Simulation summary

regular C-C bond near the SiO2/4H-SiC interface (polar faces, model 4), 1.1 Å into the 4H-SiC from interface 1, the Si face, (0001), of 4H-SiC against SiO2, total charge 0, reaction: C-C + H2 → C-H + H-C / HISS (remark: one path at one site in one model; not checked against measurements) / energy of the initial state with respect to the neutral site plus free H2: 0.18 eV / transition-state energy, ETS, with the bare neutral site and H2 in the gas phase as the energy zero: 3.91 eV / FS energy referenced to the separated reactants, neutral site and gas-phase H2: 0.05 eV
regular Hf-O bond near the interface of HfO2/nitrided SiO2 on Si(001), 1.1 Å into the amorphous SiO2 from interface 2, the first interface of SiO2 with HfO2, total charge 0, reaction: Hf-O + H2 → Hf-H + H-O / HSE06 (remark: one path at one site in one model; the bonds that change differ from those named; an end point may not be fully relaxed; not checked against measurements) / energy of the initial state with respect to the neutral site plus free H2: 0.13 eV / transition-state energy, ETS, with the bare neutral site and H2 in the gas phase as the energy zero: 2.48 eV / FS energy referenced to the separated reactants, neutral site and gas-phase H2: 1.71 eV
oxygen vacancy near the a-HfO2/a-Al2O3 interface, 0.9 Å into the amorphous Al2O3 from interface 1, total charge 0, reaction: the O vacancy + H2 → 2 H on its cations / HISS (remark: one path at one site in one model; not checked against measurements) / energy of the initial state with respect to the neutral site plus free H2: 0.69 eV / transition-state energy, ETS, with the bare neutral site and H2 in the gas phase as the energy zero: 0.99 eV
near-interfacial V_O center in the Al2O3 (amorphous)/β-Ga2O3(-201) stack, 1.1 Å into the β-Ga2O3 from interface 1, total charge 0, reaction: the O vacancy + H2 → 2 H on its cations / r2SCAN+rVV10 (remark: one path at one site in one model; not checked against measurements) / energy of the initial state with respect to the neutral site plus free H2: 2.33 eV / transition-state energy, ETS, with the bare neutral site and H2 in the gas phase as the energy zero: 2.57 eV / FS energy referenced to the separated reactants, neutral site and gas-phase H2: 1.27 eV
a regular Al-O bond near the interface of amorphous Al2O3 on amorphous InGa3Zn2O8, 0.8 Å into the amorphous Al2O3 from interface 2, total charge 0, reaction: Al-O + H2 → Al-H + H-O / HISS (remark: one path at one site in one model; not checked against measurements) / energy of the initial state with respect to the neutral site plus free H2: 0.95 eV / transition-state energy, ETS, with the bare neutral site and H2 in the gas phase as the energy zero: 1.36 eV / FS energy referenced to the separated reactants, neutral site and gas-phase H2: 1.14 eV
a regular Si-O bond near the interface of Al2O3 on Si(001), 0.0 Å into the Si from interface 1, the upper (001) face of Si against Al2O3, total charge 0, reaction: Si-O + H2 → Si-H + H-O / r2SCAN+rVV10 (remark: one path at one site in one model; not checked against measurements) / energy of the initial state with respect to the neutral site plus free H2: 0.02 eV / transition-state energy, ETS, with the bare neutral site and H2 in the gas phase as the energy zero: 2.40 eV / FS energy referenced to the separated reactants, neutral site and gas-phase H2: 1.87 eV
V_O defect in the interface region of a-SiO2 on a-InGaZnO4, interface model 2, 5.4 Å into the amorphous SiO2 from interface 1, total charge 0, reaction: Si-Si + H2 → Si-H + H-Si / RPBE (remark: one path at one site in one model; may include a change elsewhere in the stack; not checked against measurements) / energy of the initial state with respect to the neutral site plus free H2: 0.74 eV / transition-state energy, ETS, with the bare neutral site and H2 in the gas phase as the energy zero: 2.68 eV / FS energy referenced to the separated reactants, neutral site and gas-phase H2: 0.33 eV
an O vacancy near the interface of amorphous Al2O3 on amorphous InGaZnO4, 0.4 Å into the amorphous Al2O3 from interface 2, total charge 0, reaction: the O vacancy + H2 → 2 H on its cations / HSE06 (remark: one path at one site in one model; the H2 is bound to the site; the start is hardly a minimum; not checked against measurements) / energy of the initial state with respect to the neutral site plus free H2: 1.38 eV